DFT results

An O atom (bonded to 2 Ga and 1 Zn; 2.81 Å from the defect) at interstitial H (charge -1; as H on metal; nearest metals Zn at 1.8 Å, In at 1.9 Å, Ga at 2.6 Å, Zn at 2.7 Å and Ga at 3.4 Å) in reduced-density amorphous InGaZnO<sub>4</sub> (ρ = 5.53 g cm⁻³) was studied in r2SCAN (remark: not checked against measurements; a learned potential made the glass; usually not the lowest form at this charge; without the cell's charged background, about 0.2 eV higher per unit of positive charge; with the core hole its sign may differ), where its initial-state O 1s core-level shift (CLS) from the mean O binding energy in the defect-free film equals 0.18 eV and its defect-induced initial-state shift in the O 1s binding energy of the same atom equals -0.12 eV.